Computed values

crystal & symmetry & functional & optical transition energy (median) [eV] \\
\hline
Bi₂Ge₂Se₇ & C2/m, No. 12 & r²SCAN & 1.992 \\